Calculated properties

| crystal | system | method | remark | mean Si-Ta nearest-neighbour distance for bonds between added atoms and the substrate [Å] | mean Ti-Ta nearest-neighbour distance for bonds between added atoms and the substrate [Å] |
|---|---|---|---|---|---|
| C54 TiSi2(001) under a thin melt-quenched Ta layer | layer of 26 atoms per nm², mean of 2 samples, 157 Å² surface cell, with a the shortest axis and c the longest | r²SCAN | a learned potential made the layer; the bare face reconstructs in this cell | 2.72 | 3.05 |